* CaZr(BO₃)₂ (space group R3̄, No. 148): PBE magnetic moment 0.00 μB per atom
* Cs₂CrP₂ (space group P1̄, No. 2): HSE06+D3 magnetic moment 0.40 μB per atom
* CsNbF₆ (space group P6₃/mmc, No. 194): HSE06 magnetic moment 0.00 μB per atom
* SCl₂ (space group P2₁2₁2₁, No. 19): r2SCAN+D4 magnetic moment 0.00 μB per atom
* NbV (space group Fd3̄m, No. 227): PBE magnetic moment 0.00 μB per atom
* ζ-Fe₂N: r2SCAN magnetic moment 0.00 μB per atom; vs observed: saturation moment per atom = 0.033 μB (ζ, 0 K)
* BeZrN₂ (space group Cmcm, No. 63): r2SCAN magnetic moment 0.00 μB per atom
* NaNiCo2O6 (space group C2/m): r2SCAN+U magnetic moment 0.00 μB per atom
* RbSrBi (space group P4/nmm): HSE06 magnetic moment 0.00 μB per atom
* RbVF3 (space group Pm-3m): r2SCAN+rVV10 magnetic moment 0.00 μB per atom
* Rb₂CoCl₂F₄ (space group I4/mmm, No. 139): r2SCAN+U (remark: the magnetic order is undecided) magnetic moment 0.00 μB per atom
* GeAs (space group C2): r2SCAN+rVV10 magnetic moment 0.00 μB per atom